A neutral Se vacancy (site 4 of 7) in BaGa₄Se₇ (space group No. 7) (24-atom host supercell) was studied in DFT-r2SCAN, where its mean outward NN displacement Δr around the defect equals -0.185 angstrom and its greatest distance moved by any host atom equals 0.640 angstrom.
A neutral In antisite on the Ga site (site 2 of 2) in ordered In₀.₂₅Ga₀.₅Al₀.₂₅Sb (space group No. 25) (32-atom host supercell) was studied in DFT-PBEsol, where its mean outward NN displacement Δr around the defect equals 0.122 angstrom and its greatest distance moved by any host atom equals 0.123 angstrom.
Within DFT-PBE, a neutral Ga antisite on the As site (site 1 of 6) in GaAl₅As₆ (space group No. 156) (48-atom host supercell) is found to have a mean outward NN displacement Δr around the defect of 0.064 angstrom and a greatest distance moved by any host atom of 0.107 angstrom.
A neutral Ga-on-Te antisite in Zr2GaBiTe2 (space group P-4m2) (24-atom cell) was studied in DFT-PBEsol, where its mean outward NN displacement Δr around the defect equals -0.023 angstrom and its greatest distance moved by any host atom equals 0.078 angstrom.
Within DFT-PBE, a neutral Ni vacancy in RuNiGe₄ (space group No. 166) (24-atom host supercell) is found to have a mean outward NN displacement Δr around the defect of -0.002 angstrom and a greatest distance moved by any host atom of 0.102 angstrom.
Within DFT-r2SCAN, a neutral Te vacancy (site 1 of 6) in CdZn₅Te₆ (space group No. 1) (24-atom host supercell) is found to have a mean outward NN displacement Δr around the defect of -0.027 angstrom and a greatest distance moved by any host atom of 1.280 angstrom.
Within DFT-r2SCAN, a neutral P antisite on the Nb site (site 7 of 8) in ordered NbAs₀.₃₇₅P₀.₆₂₅ (space group No. 8) (32-atom host supercell) is found to have a mean outward NN displacement Δr around the defect of 0.026 angstrom and a greatest distance moved by any host atom of 0.121 angstrom.
A neutral Si vacancy (next to 1 Mo, 3 Nb, 5 Si and 1 W) in NbWMoSi6 (space group Fmm2) (27-atom cell) was studied in DFT-PBEsol, where its mean outward NN displacement Δr around the defect equals 0.010 angstrom and its greatest distance moved by any host atom equals 0.072 angstrom.
Within DFT-PBEsol, a neutral In vacancy (next to 4 P) in In₂AlP₂Sb (space group No. 44) (30-atom host supercell) is found to have a mean outward NN displacement Δr around the defect of -0.270 angstrom and a greatest distance moved by any host atom of 0.351 angstrom.
A neutral O vacancy in ZnAl₂O₄ spinel (space group No. 227) (28-atom host supercell) was studied in DFT-r2SCAN, where its mean outward NN displacement Δr around the defect equals -0.090 angstrom and its greatest distance moved by any host atom equals 0.454 angstrom.
Within DFT-r2SCAN, a neutral Ir vacancy in TiIr2Al (space group P4/mmm) (32-atom cell) is found to have a mean outward NN displacement Δr around the defect of -0.049 angstrom and a greatest distance moved by any host atom of 0.119 angstrom.
Within DFT-PBE, a neutral Ti vacancy in C54-TiSi₂ (biaxially strained by +2.4% in the (001) plane, cell of 36 atoms) is found to have a mean outward NN displacement Δr around the defect of -0.036 angstrom and a greatest distance moved by any host atom of 0.145 angstrom.
A neutral P antisite on the As site (site 3 of 4) in ordered AlP₀.₂As₀.₈ (space group No. 160) (40-atom host supercell) was studied in DFT-PBEsol, where its mean outward NN displacement Δr around the defect equals -0.057 angstrom and its greatest distance moved by any host atom equals 0.071 angstrom.
A neutral Se vacancy (site 6 of 7) in ordered WSe₁.₇₅Te₀.₂₅ (space group No. 156) (36-atom host supercell) was studied in r2SCAN+rVV10, where its mean outward NN displacement Δr around the defect equals -0.078 angstrom and its greatest distance moved by any host atom equals 0.084 angstrom.
Within DFT-PBEsol, a neutral Te-on-Sc antisite (10-fold site) in ScCoTe (space group P-43m) (24-atom cell) is found to have a mean outward NN displacement Δr around the defect of -0.007 angstrom and a greatest distance moved by any host atom of 0.032 angstrom.
Within DFT-PBEsol, a neutral O vacancy (site 2 of 4) in Sn2GeSiO8 (space group Cmm2) (24-atom cell) is found to have a mean outward NN displacement Δr around the defect of -0.016 angstrom and a greatest distance moved by any host atom of 0.564 angstrom.